Calculated properties

InGa2N3 (space group P63mc), Fe substituting for Ga (site 1 of 2), 1 in 12 by AM05 => calculated largest gap near E$_{F}$ 0.339 eV, calculated energy gap between occupied and unoccupied states 0.339 eV
HfTiSe4 (space group P-3m1), neutral Hf vacancy, 24-atom cell by DFT (LDA) => density of states within about 0.4 eV of the Fermi energy 0.538 states/eV per atom